Relaxed structures from a DFT study of interstitial H near the interface of SiO2 on the polar faces of Al0.25Ga0.75N

They can include metastable forms and reference structures, such as a clean host or a free molecule. Learned potentials proposed many of the starting structures, and made any amorphous part.

A periodic cell (Al20Ga59H7N75O73Si33, charge +1), relaxed in r2SCAN:
267
Lattice="11.4786 0 0 -0.4415 11.4701 0 0.8757 -0.6175 24.9292" pbc="T T T"
N 2.328 8.839 0.425
N 8.552 7.234 0.514
N 4.643 11.085 0.578
N 9.416 4.192 0.672
N 0.199 6.446 0.707
N 5.443 7.965 0.709
N 1.922 0.437 0.848
N 7.247 1.953 0.826
N 3.348 5.732 0.771
N 10.791 9.602 0.834
N 7.805 10.379 0.835
N 10.405 1.16 0.919
N 4.184 2.732 0.905
N 1.076 3.408 0.855
N 6.328 5.059 0.946
Ga 10.356 7.75 1.242
Ga 4.112 9.331 1.226
Ga 3.781 0.881 1.313
Ga 1.948 7.048 1.282
Ga 7.25 8.567 1.332
Al 1.093 10.085 1.281
Ga 6.806 0.126 1.35
Ga 9.043 2.418 1.411
Ga 11.193 4.708 1.355
Ga 8.158 5.496 1.367
Al 9.513 10.885 1.442
Al 0.629 1.671 1.462
Ga 5.947 3.23 1.46
Ga 2.823 3.987 1.465
Al 5.012 6.283 1.495
N 10.317 7.755 3.215
N 4.137 9.261 3.226
N 1.139 10.014 3.193
N 6.802 0.131 3.293
N 3.761 0.895 3.275
N 0.659 1.669 3.319
N 9.007 2.439 3.345
N 11.204 4.712 3.291
N 8.093 5.493 3.304
N 2.005 7.041 3.264
N 7.192 8.523 3.272
N 9.477 10.825 3.309
N 5.946 3.258 3.374
N 2.845 4.024 3.38
N 5.03 6.269 3.352
Ga 1.985 0.358 3.886
Ga 10.357 1.151 3.942
Al 3.283 5.779 3.95
Ga 0.195 6.509 3.893
Ga 8.562 7.278 3.932
Al 5.458 8.041 3.911
Al 2.413 8.791 3.897
Ga 10.82 9.537 3.875
Ga 7.692 10.319 3.931
Ga 4.603 11.058 3.926
Ga 7.237 1.916 3.969
Ga 4.167 2.687 3.958
Ga 1.064 3.455 3.965
Ga 9.438 4.231 3.964
Al 6.357 5.015 3.955
N 1.97 0.369 5.825
N 6.358 5.002 5.836
N 3.258 5.784 5.837
N 5.448 8.064 5.806
N 2.434 8.767 5.818
N 10.808 9.543 5.817
N 10.35 1.141 5.869
N 7.22 1.872 5.899
N 4.151 2.68 5.888
N 1.025 3.47 5.888
N 9.477 4.239 5.895
N 0.215 6.478 5.859
N 8.558 7.283 5.872
N 7.653 10.345 5.88
N 4.628 11.04 5.885
Al 1.954 7.013 6.444
Al 6.793 0.12 6.495
Ga 3.729 0.871 6.492
Ga 0.647 1.648 6.49
Ga 9.01 2.421 6.476
Ga 5.93 3.215 6.511
Ga 2.811 3.984 6.476
Al 11.218 4.724 6.478
Ga 8.114 5.494 6.539
Ga 5.04 6.278 6.525
Ga 10.341 7.775 6.484
Ga 7.208 8.543 6.523
Al 4.168 9.289 6.471
Ga 1.088 10.062 6.473
Ga 9.464 10.809 6.464
N 1.954 6.986 8.337
N 6.787 0.133 8.387
N 3.699 0.911 8.44
N 0.679 1.6 8.428
N 9.004 2.405 8.389
N 2.838 3.941 8.404
N 11.214 4.693 8.357
N 10.312 7.796 8.425
N 4.205 9.258 8.378
N 1.096 10.121 8.433
N 9.47 10.79 8.396
N 5.894 3.25 8.456
N 8.065 5.468 8.484
N 5.088 6.27 8.511
N 7.164 8.506 8.479
Ga 2.407 8.783 8.935
Ga 10.339 1.124 8.993
Ga 7.235 1.931 9.042
Al 4.143 2.698 8.957
Ga 9.446 4.187 9.037
Ga 3.299 5.709 9.049
Ga 0.149 6.487 8.972
Ga 7.688 10.309 9.017
Ga 4.586 11.069 9.043
Al 1.987 0.393 9.072
Ga 1.059 3.413 9.058
Al 6.347 4.974 9.149
Ga 8.548 7.264 9.122
Ga 10.81 9.562 9.099
Al 5.448 8.032 9.165
N 4.108 2.747 10.788
N 10.326 1.136 10.894
N 9.457 4.119 10.944
N 0.182 6.505 10.896
N 2.386 8.704 10.863
N 7.72 10.308 10.93
N 2.018 0.411 11.019
N 7.275 1.932 10.991
N 1.015 3.327 10.999
N 3.226 5.74 11.03
N 4.553 11.041 11.025
N 6.337 4.947 11.104
N 8.566 7.256 11.059
N 10.856 9.595 11.095
Al 1.903 6.974 11.214
N 5.366 8.094 11.155
Ga 6.814 0.126 11.529
Ga 3.831 1.025 11.544
Ga 11.22 4.687 11.543
Al 0.575 1.557 11.584
Al 9.043 2.385 11.572
Ga 5.838 3.097 11.585
Ga 1.207 10.071 11.607
Ga 9.459 10.847 11.555
Ga 2.772 3.909 11.664
Ga 8.18 5.421 11.671
Ga 7.243 8.551 11.687
Al 3.967 9.353 11.66
Ga 4.997 6.227 11.811
Ga 10.357 7.758 11.768
O 5.051 1.938 13.025
O 2.646 9.768 13.108
O 11.73 0.97 13.201
H 2.822 3.796 13.181
O 6.954 -0.068 13.298
O 9.317 2.135 13.264
O 11.378 5.127 13.291
H 10.557 7.866 13.284
O 8.677 5.237 13.392
O 7.555 8.908 13.454
O 4.997 6.015 13.635
O 9.105 11.035 13.731
Si 10.305 1.082 13.969
Si 7.522 10.403 14.032
Si 10.064 5.219 14.207
Si 5.168 2.226 14.64
O 3.238 7.661 14.559
Si 2.976 9.246 14.662
O 6.344 3.369 14.766
Si 4.114 6.335 14.944
O 4.388 9.983 14.877
O 3.691 2.671 15.13
O 10.118 3.987 15.249
O 2.976 5.2 15.22
O 10.061 6.534 15.193
O 10.604 1.438 15.515
O 6.929 10.454 15.547
O 5.569 0.965 15.555
O 1.116 3.223 15.686
Si 2.656 3.72 15.796
O 1.849 9.485 15.799
Si 5.372 10.863 15.813
O 7.705 5.554 15.892
Si 11.033 2.936 16.03
Si 7.075 4.04 16.06
O 4.99 6.575 16.333
Si 8.898 6.632 16.291
O 8.562 8.222 16.528
O 10.855 9.598 16.627
O 8.084 2.977 16.747
O 5.868 4.248 17.131
Si 0.904 9.304 17.123
Si 9.408 9.35 17.342
O 4.907 10.468 17.3
O 2.95 3.754 17.364
O 10.575 3.033 17.598
O 8.554 10.707 17.636
Si 5.534 5.745 17.652
O 9.412 6.136 17.752
O 0.993 7.834 17.853
Si 9.016 2.93 18.081
O 1.382 10.415 18.22
O 6.861 6.246 18.497
Si 3.085 4.574 18.723
O 4.335 5.61 18.725
O 9.811 8.861 18.841
Si 4.88 10.946 18.834
O 8.818 1.554 18.889
Si 8.37 5.741 18.925
Si 8.406 0.001 18.961
O 4.398 0.818 18.962
O 1.772 5.482 18.974
O 8.51 4.123 19.085
O 6.825 -0.089 19.183
Si 1.308 7.009 19.238
Si 1.623 -0.449 19.717
O 4.386 9.667 19.719
O 1.988 1.125 19.807
O 3.357 3.372 19.767
Si 3.475 1.77 19.913
O 2.508 7.797 19.976
O 11.508 6.834 20.244
Si 9.888 9.792 20.175
O 11.14 10.801 20.177
O 8.839 6.433 20.309
O 8.595 10.742 20.27
Si 3.22 9.066 20.678
O 2.128 10.265 20.796
Si 10.134 7.081 21.044
O 9.983 8.671 21.316
O 4.179 1.687 21.363
O 5.149 10.915 22.048
O 3.613 8.56 22.188
Si 5.132 0.931 22.371
O 10.085 6.443 22.574
O 6.52 1.702 22.738
Ga 7.076 3.353 22.97
O 6.154 8.579 23.16
O 11.463 4.308 23.27
O 1.558 7.284 23.263
O 10.238 1.911 23.375
O 8.705 3.949 23.356
O 2.846 4.631 23.398
O 8.166 -0.553 23.539
O 1.595 0.892 23.479
O 5.489 3.987 23.51
O 7.48 6.232 23.471
O 4.811 6.463 23.487
Si 2.699 8.371 23.525
Ga 6.002 10.31 23.522
O 8.738 8.374 23.579
O 2.057 9.877 23.642
O 10.334 10.385 23.579
O 4.173 0.689 23.706
Ga 1.261 5.53 23.69
Si 9.006 6.811 23.715
Si 10.223 3.45 23.794
Ga 11.337 0.599 23.874
Si 4.3 4.99 23.921
Si 6.205 7.196 23.865
Si 2.76 -0.043 24.022
Si 8.866 9.909 23.99
H 8.144 1.263 24.733
H 11.604 9.067 24.742
H 5.047 2.168 24.818
H 1.997 2.783 24.76
H 7.198 4.579 24.871

A periodic cell (Al20Ga59H7N75O73Si33, charge +1), relaxed in r2SCAN:
267
Lattice="11.4786 0 0 -0.4415 11.4701 0 0.8757 -0.6175 24.9292" pbc="T T T"
N 2.293 8.834 0.433
N 8.528 7.212 0.502
N 4.619 11.059 0.573
N 9.394 4.162 0.661
N 6.26 4.952 0.661
N 3.302 5.706 0.714
N 0.167 6.434 0.696
N 5.411 7.946 0.701
N 7.22 1.919 0.845
N 1.03 3.389 0.841
N 10.752 9.57 0.846
N 7.778 10.342 0.825
N 1.872 0.409 0.858
N 10.368 1.135 0.918
N 4.133 2.704 0.918
Ga 4.067 9.32 1.248
Ga 3.737 0.852 1.304
Ga 11.153 4.694 1.34
Ga 8.053 5.41 1.275
Ga 1.923 7.025 1.267
Ga 10.335 7.721 1.264
Ga 7.222 8.548 1.335
Al 1.05 10.066 1.292
Ga 6.779 0.099 1.357
Ga 9.013 2.396 1.405
Ga 2.776 3.968 1.432
Al 5.005 6.174 1.396
Al 9.483 10.862 1.442
Al 0.589 1.653 1.46
Ga 5.907 3.201 1.465
N 8.04 5.463 3.237
N 1.979 7.018 3.248
N 10.286 7.729 3.221
N 4.106 9.236 3.225
N 1.106 9.989 3.2
N 6.774 0.1 3.295
N 3.73 0.865 3.27
N 0.627 1.649 3.317
N 8.976 2.416 3.34
N 11.171 4.695 3.279
N 5.011 6.226 3.276
N 7.162 8.496 3.26
N 9.444 10.802 3.307
N 5.913 3.229 3.372
N 2.81 4.003 3.355
Ga 1.953 0.337 3.884
Ga 10.326 1.132 3.938
Ga 4.128 2.663 3.942
Ga 9.399 4.215 3.934
Al 6.325 4.987 3.929
Al 3.263 5.753 3.917
Ga 0.172 6.483 3.887
Ga 8.525 7.235 3.906
Al 5.426 7.998 3.879
Al 2.38 8.765 3.893
Ga 10.787 9.515 3.878
Ga 7.664 10.292 3.932
Ga 4.573 11.036 3.928
Ga 7.21 1.89 3.963
Ga 1.032 3.438 3.953
N 1.944 0.349 5.822
N 6.332 4.982 5.815
N 3.238 5.765 5.81
N 8.53 7.257 5.849
N 5.42 8.036 5.781
N 2.409 8.746 5.811
N 10.781 9.523 5.816
N 10.323 1.122 5.865
N 7.193 1.851 5.892
N 4.123 2.659 5.875
N 1 3.453 5.877
N 9.447 4.224 5.872
N 0.193 6.458 5.851
N 7.627 10.321 5.877
N 4.603 11.018 5.883
Al 1.934 6.991 6.432
Al 6.769 0.1 6.491
Ga 3.704 0.852 6.487
Ga 0.622 1.63 6.482
Ga 8.984 2.406 6.465
Ga 5.903 3.197 6.498
Ga 2.787 3.967 6.462
Al 11.19 4.705 6.464
Ga 8.086 5.473 6.527
Ga 5.016 6.255 6.514
Ga 10.312 7.753 6.471
Ga 7.181 8.517 6.509
Al 4.145 9.264 6.462
Ga 1.063 10.042 6.468
Ga 9.438 10.791 6.462
N 11.191 4.677 8.343
N 1.937 6.969 8.326
N 6.768 0.117 8.382
N 3.68 0.896 8.435
N 0.658 1.585 8.42
N 8.984 2.393 8.379
N 5.873 3.235 8.445
N 2.819 3.927 8.393
N 10.287 7.78 8.413
N 4.186 9.241 8.37
N 1.077 10.103 8.427
N 9.448 10.775 8.391
N 8.044 5.452 8.473
N 5.068 6.254 8.501
N 7.142 8.489 8.467
Ga 2.388 8.766 8.931
Ga 10.317 1.11 8.986
Ga 7.216 1.917 9.035
Al 4.124 2.684 8.952
Ga 1.04 3.399 9.046
Ga 9.425 4.173 9.03
Ga 3.28 5.693 9.043
Ga 0.128 6.471 8.957
Ga 7.667 10.292 9.013
Ga 4.568 11.053 9.038
Al 1.967 0.378 9.061
Al 6.329 4.959 9.143
Ga 8.525 7.249 9.115
Ga 10.788 9.546 9.09
Al 5.429 8.017 9.161
N 4.095 2.736 10.785
N 10.31 1.126 10.887
N 9.442 4.109 10.937
N 0.163 6.495 10.878
N 2.37 8.692 10.863
N 7.703 10.297 10.927
N 2.003 0.398 11.008
N 7.263 1.922 10.983
N 1.002 3.316 10.988
N 3.211 5.728 11.025
N 4.541 11.031 11.022
N 6.325 4.938 11.1
N 8.547 7.249 11.053
N 5.352 8.084 11.149
N 10.838 9.585 11.086
Al 1.884 6.96 11.21
Ga 6.803 0.118 11.531
Ga 3.817 1.012 11.529
Ga 11.207 4.677 11.531
Al 0.561 1.546 11.572
Al 9.03 2.375 11.568
Ga 5.827 3.088 11.587
Ga 1.19 10.061 11.592
Ga 9.443 10.838 11.553
Ga 2.757 3.898 11.663
Ga 8.17 5.413 11.672
Ga 7.228 8.544 11.692
Al 3.953 9.343 11.664
Ga 4.984 6.219 11.806
Ga 10.34 7.747 11.756
O 5.069 1.962 13.031
O 2.676 9.763 13.11
O 11.725 0.958 13.188
H 2.805 3.788 13.181
O 6.955 -0.065 13.3
O 9.317 2.133 13.259
O 11.399 5.135 13.272
H 10.547 7.858 13.27
O 8.702 5.257 13.386
O 7.54 8.911 13.46
O 4.997 6.023 13.63
O 9.102 11.034 13.735
Si 10.306 1.082 13.967
Si 7.516 10.407 14.043
Si 10.092 5.231 14.198
Si 5.203 2.258 14.644
O 3.27 7.687 14.589
Si 3.012 9.272 14.675
O 6.383 3.399 14.764
O 4.413 10.021 14.899
Si 4.14 6.353 14.956
O 3.73 2.706 15.141
O 10.153 3.993 15.231
O 2.999 5.226 15.247
O 10.107 6.543 15.187
O 10.629 1.449 15.506
O 5.606 1.002 15.566
O 6.939 10.473 15.566
O 1.152 3.232 15.687
Si 2.688 3.74 15.817
O 1.9 9.535 15.82
Si 5.387 10.901 15.845
O 7.756 5.579 15.898
Si 11.067 2.946 16.019
Si 7.119 4.064 16.06
O 5.04 6.595 16.326
Si 8.951 6.657 16.292
O 8.635 8.255 16.523
O 10.925 9.64 16.649
O 8.125 2.996 16.742
O 5.915 4.272 17.133
Si 0.975 9.371 17.156
Si 9.475 9.379 17.349
O 4.901 10.534 17.336
O 2.978 3.767 17.387
O 10.617 3.052 17.586
O 8.619 10.733 17.637
Si 5.583 5.771 17.651
O 9.464 6.175 17.757
O 1.082 7.907 17.897
Si 9.059 2.955 18.077
O 1.446 10.501 18.243
O 6.911 6.278 18.492
Si 3.137 4.6 18.737
O 4.381 5.642 18.717
O 8.865 1.58 18.884
Si 8.416 5.768 18.923
O 9.877 8.894 18.852
Si 4.93 10.982 18.884
Si 8.468 0.027 18.961
O 1.828 5.521 18.979
O 4.479 0.861 19.081
O 8.564 4.155 19.07
O 6.894 -0.094 19.179
Si 1.383 7.047 19.261
Si 1.689 -0.386 19.754
O 3.416 3.423 19.801
O 4.443 9.696 19.77
O 2.084 1.173 19.922
Si 3.571 1.835 20.025
O 2.58 7.808 20.034
O 11.568 6.865 20.248
Si 9.955 9.834 20.181
O 11.198 10.853 20.19
O 8.888 6.473 20.306
O 8.659 10.775 20.275
Si 3.267 9.101 20.717
O 2.165 10.284 20.823
Si 10.187 7.122 21.022
O 10.047 8.707 21.322
O 4.308 1.836 21.467
O 5.709 -0.388 22.043
O 3.633 8.645 22.253
Si 5.181 1.037 22.523
O 10.133 6.473 22.563
O 6.189 8.617 23.117
O 1.542 7.288 23.24
O 6.434 1.751 23.284
O 8.728 4.018 23.328
O 5.397 4.115 23.261
O 11.451 4.29 23.263
O 2.78 4.669 23.336
O 10.193 1.902 23.368
O 8.181 -0.546 23.544
O 1.548 0.887 23.485
O 7.466 6.251 23.523
O 4.733 6.542 23.506
Si 2.662 8.381 23.541
O 8.704 8.366 23.531
Ga 6.005 10.361 23.519
Ga 7.024 3.43 23.626
O 10.332 10.357 23.597
O 4.113 0.606 23.719
Ga 1.21 5.541 23.672
Si 9.107 6.853 23.725
O 1.949 9.85 23.663
Si 10.195 3.447 23.773
Si 4.234 5.017 23.849
Ga 11.289 0.594 23.87
Si 6.096 7.287 23.893
Si 2.69 -0.074 24.029
Si 8.857 9.898 23.988
H 7.391 5.477 24.158
H 1.938 2.753 24.745
H 8.092 1.219 24.751
H 5.04 2.107 24.831
H 11.581 9.041 24.754

A periodic cell (Al20Ga59H7N75O73Si33, charge +1), relaxed in r2SCAN:
267
Lattice="11.4786 0 0 -0.4415 11.4701 0 0.8757 -0.6175 24.9292" pbc="T T T"
N 8.764 6.884 0.249
N 2.299 8.822 0.447
N 4.63 11.047 0.579
N 9.41 4.093 0.689
N 6.237 4.875 0.735
N 3.31 5.698 0.723
N 0.192 6.422 0.723
N 5.438 7.913 0.673
N 1.043 3.374 0.847
N 10.761 9.564 0.847
N 1.888 0.403 0.862
N 10.384 1.105 0.921
N 7.229 1.905 0.856
N 4.134 2.679 0.944
N 7.785 10.351 0.856
Ga 4.061 9.301 1.22
Ga 3.743 0.837 1.315
Ga 8.014 5.304 1.282
Ga 1.947 7.01 1.286
Ga 10.387 7.734 1.279
Al 1.063 10.063 1.287
Ga 6.77 0.12 1.363
Ga 9.025 2.349 1.423
Ga 2.791 3.956 1.435
Ga 11.166 4.667 1.353
Al 5.027 6.149 1.387
Ga 7.021 8.713 1.399
Al 0.601 1.639 1.46
Ga 5.9 3.155 1.504
Al 9.498 10.848 1.461
N 8.036 5.444 3.239
N 10.28 7.72 3.221
N 4.111 9.218 3.216
N 1.105 9.978 3.201
N 6.775 0.086 3.305
N 3.731 0.847 3.284
N 0.629 1.636 3.321
N 11.173 4.681 3.29
N 5.011 6.213 3.281
N 1.98 7.007 3.264
N 7.151 8.49 3.272
N 9.449 10.789 3.323
N 8.977 2.392 3.357
N 5.912 3.201 3.41
N 2.812 3.989 3.363
Ga 1.954 0.324 3.891
Ga 9.4 4.197 3.94
Al 6.317 4.968 3.937
Al 3.264 5.738 3.923
Ga 0.173 6.468 3.893
Ga 8.523 7.214 3.897
Al 5.406 7.974 3.898
Al 2.383 8.757 3.896
Ga 10.793 9.506 3.891
Ga 4.573 11.018 3.935
Ga 10.335 1.121 3.954
Ga 7.211 1.873 3.986
Ga 4.124 2.646 3.959
Ga 1.036 3.425 3.96
Ga 7.672 10.297 3.956
N 1.94 0.339 5.829
N 6.327 4.973 5.823
N 3.235 5.755 5.817
N 8.523 7.248 5.841
N 5.414 8.026 5.792
N 2.407 8.74 5.814
N 10.779 9.513 5.825
N 10.322 1.112 5.878
N 7.192 1.838 5.912
N 4.117 2.648 5.89
N 0.996 3.442 5.884
N 9.443 4.214 5.877
N 0.187 6.451 5.854
N 7.625 10.312 5.891
N 4.601 11.006 5.891
Al 1.93 6.984 6.435
Al 6.764 0.089 6.506
Ga 3.7 0.841 6.496
Ga 0.621 1.621 6.493
Ga 8.983 2.396 6.476
Ga 5.898 3.186 6.506
Ga 2.782 3.958 6.471
Al 11.186 4.696 6.468
Ga 8.081 5.464 6.531
Ga 5.01 6.244 6.524
Ga 10.306 7.743 6.476
Ga 7.177 8.505 6.516
Al 4.14 9.256 6.473
Ga 1.062 10.033 6.478
Ga 9.438 10.782 6.476
N 11.185 4.672 8.346
N 1.929 6.965 8.328
N 6.761 0.11 8.395
N 3.673 0.889 8.442
N 0.652 1.579 8.429
N 8.978 2.386 8.388
N 2.81 3.922 8.399
N 10.279 7.775 8.416
N 4.178 9.235 8.379
N 1.071 10.098 8.436
N 9.442 10.769 8.402
N 5.865 3.23 8.452
N 8.036 5.449 8.476
N 5.059 6.249 8.508
N 7.135 8.484 8.472
Ga 2.38 8.759 8.942
Ga 10.311 1.105 8.997
Ga 7.208 1.912 9.043
Al 4.115 2.679 8.956
Ga 9.418 4.168 9.032
Ga 3.269 5.689 9.048
Ga 0.122 6.467 8.958
Ga 7.661 10.286 9.024
Ga 4.56 11.048 9.049
Al 1.96 0.373 9.073
Ga 1.032 3.394 9.054
Al 6.319 4.954 9.148
Ga 8.518 7.245 9.121
Ga 10.783 9.541 9.101
Al 5.422 8.012 9.168
N 4.082 2.735 10.787
N 10.299 1.124 10.896
N 9.43 4.108 10.937
N 0.153 6.495 10.878
N 2.36 8.689 10.874
N 7.694 10.295 10.937
N 1.992 0.399 11.017
N 7.25 1.921 10.99
N 0.989 3.313 10.995
N 3.197 5.726 11.027
N 4.53 11.031 11.029
N 6.31 4.937 11.104
N 8.536 7.25 11.058
N 10.831 9.586 11.094
Al 1.872 6.958 11.22
N 5.342 8.085 11.154
Ga 6.792 0.117 11.538
Ga 3.806 1.013 11.544
Ga 11.195 4.677 11.532
Al 0.548 1.544 11.584
Al 9.017 2.375 11.574
Ga 5.813 3.087 11.589
Ga 1.183 10.063 11.609
Ga 9.434 10.836 11.565
Ga 2.745 3.896 11.666
Ga 8.156 5.412 11.666
Ga 7.217 8.544 11.704
Al 3.943 9.346 11.667
Ga 4.968 6.221 11.808
Ga 10.332 7.747 11.758
O 5.033 1.954 13.03
O 2.643 9.8 13.106
O 11.705 0.956 13.2
H 2.79 3.79 13.183
O 6.938 -0.057 13.307
O 9.301 2.136 13.264
O 11.386 5.146 13.268
H 10.54 7.862 13.271
O 8.684 5.246 13.377
O 7.518 8.916 13.473
O 4.949 6.043 13.632
O 9.079 11.038 13.754
Si 10.285 1.086 13.978
Si 7.492 10.412 14.059
Si 10.074 5.244 14.188
Si 5.171 2.271 14.64
O 3.199 7.707 14.561
O 6.35 3.415 14.728
Si 2.978 9.298 14.668
Si 4.076 6.38 14.945
O 4.395 10.021 14.88
O 3.703 2.729 15.143
O 10.135 4.016 15.228
O 2.949 5.242 15.245
O 10.072 6.573 15.153
O 10.599 1.465 15.515
O 5.575 1.014 15.56
O 6.901 10.481 15.577
O 1.123 3.237 15.688
Si 2.655 3.755 15.822
O 7.702 5.633 15.844
O 1.891 9.591 15.826
Si 5.346 10.912 15.843
Si 11.037 2.965 16.023
Si 7.075 4.114 16.015
Si 8.909 6.698 16.249
O 4.965 6.647 16.314
O 8.624 8.299 16.5
O 10.917 9.676 16.633
O 8.086 3.06 16.71
O 5.856 4.317 17.073
Si 0.961 9.415 17.158
Si 9.465 9.422 17.331
O 4.824 10.559 17.325
O 2.935 3.782 17.394
O 10.574 3.087 17.583
Si 5.519 5.804 17.619
O 8.614 10.78 17.606
O 9.414 6.189 17.703
O 1.082 7.941 17.87
Si 9.008 3.005 18.053
O 1.408 10.537 18.265
O 6.853 6.32 18.434
Si 3.094 4.615 18.744
O 4.338 5.656 18.704
O 8.8 1.627 18.848
O 9.868 8.952 18.84
Si 5.335 -0.461 18.875
Si 8.438 0.068 18.923
Si 8.354 5.809 18.867
O 8.504 4.2 19.046
O 1.786 5.543 18.984
O 6.868 -0.088 19.123
O 4.46 0.894 19.1
Si 1.356 7.08 19.241
Si 1.668 -0.365 19.787
O 3.379 3.444 19.815
O 4.423 9.729 19.776
O 2.083 1.186 19.984
O 2.564 7.821 20.02
Si 3.569 1.862 20.068
O 8.815 6.561 20.215
O 11.517 6.951 20.196
Si 9.915 9.883 20.178
O 8.633 10.841 20.245
O 11.177 10.878 20.233
Si 3.249 9.11 20.709
O 2.138 10.279 20.839
Si 10.117 7.17 20.953
O 9.939 8.744 21.316
O 4.341 1.886 21.49
O 5.796 -0.277 22.061
O 3.645 8.651 22.234
O 10.055 6.443 22.43
Si 5.249 1.137 22.568
O 6.178 8.621 23.143
O 5.359 4.161 23.229
O 1.554 7.301 23.249
O 10.246 1.883 23.34
O 11.431 4.34 23.349
O 2.77 4.665 23.344
O 6.452 1.9 23.36
O 8.78 4.047 23.367
O 7.385 6.219 23.356
O 1.562 0.865 23.494
O 4.685 6.59 23.547
Si 2.702 8.372 23.539
Ga 6.025 10.363 23.501
O 7.78 10.869 23.546
Si 8.947 6.683 23.562
O 10.355 10.3 23.625
O 4.146 0.626 23.723
Ga 7.021 3.669 23.707
Ga 1.238 5.561 23.686
O 8.743 8.261 23.711
O 2 9.846 23.681
Si 10.209 3.409 23.791
Si 6.156 7.219 23.81
Ga 11.302 0.55 23.868
Si 4.219 5.05 23.851
Si 2.73 -0.07 24.028
Si 8.879 9.827 23.998
H 8.067 1.255 24.76
H 1.95 2.743 24.751
H 10.365 5.633 24.813
H 11.576 9.033 24.755
H 5.096 2.1 24.859
